Simulation summary

formula & symmetry & case & functional & remark & result \\
\hline
CoAu & P4/mmm & (110) surface, 9.8 Å film & DFT-PBE & - & theoretical electronic band gap 0.00 eV \\
ordered In$_{0.5}$Al$_{0.5}$N & No. 31 & - & DFT-PBEsol & - & V/N 12.7 Å3/atom \\
MnP$_2$GeSe$_6$ & No. 5 & two-dimensional (2D) nanosheet, 1 layer & DFT-PBE & - & ionization potential (IP) 5.01 eV \\
Hf2SSeTe2 & P3m1 & neutral S vacancy, 24-atom cell, from the pure elements & PET-MAD-S 1.6 (machine-learned potential) & doubtful: it includes the strain energy of another functional's geometry & formation enthalpy 4.64 eV \\
C$_3$Si$_5$ & No. 160 & (11$\bar{2}$0) facet, 7.9 Å film & DFT-PBE & - & theoretical electronic band gap 0.00 eV \\
NiTe$_2$ & No. 12 & - & optB88-vdW & - & near-Fermi-level density of states (DOS, window half-width ≈ 0.4 eV) 0.520 states/eV per atom \\
Mo2STe3 & P3m1 & neutral Mo vacancy (next to 6 Te), 24-atom cell & rev-vdW-DF2 & - & mean radial displacement of the defect's first coordination shell (positive outward) -0.093 angstrom; displacement d$_{max}$ of the most displaced host atom 0.105 angstrom \\
ordered Al$_{0.5}$Ga$_{0.5}$N & No. 8 & - & DFT (LDA) & - & V/N 10.7 Å3/atom \\